O at the Σ3(111)[1-10] coherent twin boundary in fcc Rh, 1.33 solute atoms per nm² / PBEsol (remark: the same calculation in r2SCAN missed its lab check; the solute's site lies off the boundary plane) / segregation energy from its most stable site in bulk Rh (negative if bound) (most stable site) -0.04 eV